DFT results

Na₂CuVSe₄ in C2, #5 | r²SCAN | electronic permittivity by r2SCAN 6.40
TaNiB(1 0 1) in Pnma, #62, without spin polarization | r²SCAN | surface energy 3.63 J/m2
Cs₂MnAl(CN)₆ in Fm3̄m, #225 | r2SCAN+rVV10 | bulk modulus 87 GPa
W₁₃Re₁₂Ga₄(1 1 1) in I4̄3m, #217 | r²SCAN | surface energy 2.94 J/m2